Computed values

- MgSSe₂Zn₂ in No. 119, under biaxial strain of +2% in the (100) plane: BEEF-vdW E_strained − E_unstrained 5.821 meV/atom, direction-averaged in-plane stress σip (positive for tension) 2.014 GPa